Computed values

Task: estimate the hybrid DFT (HSE06) result for a neutral barium vacancy defect (v(Ba)) in BaScO2I (Cmcm) (supercell size: 30 atoms).
Answer: calculated maximum gap around the Fermi energy 2.537 eV and calculated energy separation between the highest filled and lowest empty states 1.704 eV

Task: estimate the rVV10 result for F substituting for O (site 2 of 6) in WMoO6 (Pm) (under +3% of biaxial strain in the (001) plane (on the ordered crystal's own axes), 1 in 24).
Answer: a-axis length 3.992 Å, b-axis length 3.858 Å, lattice constant c 7.074 Å, average distance from the dopant site to its nearest neighbor 2.154 Å and relative variation of the volume per atom 0.457 %

Task: estimate the hybrid DFT (HSE06) result for KTO (Pm-3m).
Answer: calculated maximum gap around the Fermi energy 3.503 eV and calculated energy separation between the highest filled and lowest empty states 3.503 eV
When it is measured, the band gap is 3.6 eV (n-type).

Q: What does DFT (PBEsol) give for PbSn (Cm)?
A: The average distance between Pb and its 4 nearest neighbours is 2.936 Å.

Task: estimate the DFT (PBE) result for the (010) surface of ZrTiGe2 (Amm2) (5.8 Å film).
Answer: D(E) averaged from about 0.2 eV below to about 0.2 eV above E_F 0.894 states/eV per atom

Task: estimate the HSE06@PBE result for a free-standing 2D crystal of 3R-zirconium dichloride (R3m) (5-layer slab).
Answer: calculated minimum direct band gap 2.028 eV

Q: What does DFT (r2SCAN) give for the CoNiCuAl3 (010) surface (Amm2) (slab thickness = 8.2 Å)?
A: The calculated band-gap energy is 0.00 eV.

Task: estimate the DFT (PBEsol) result for the Hf3C2N (100) surface (C2/m) (slab thickness = 13.7 Å).
Answer: calculated band-gap energy 0.00 eV